Calculated properties

formula & case & method & vacuum work function [eV] \\
\hline
tetragonal LaC₂ & (001)-oriented surface, thickness t = 9.8 Å & GGA-PBEsol & 4.2 \\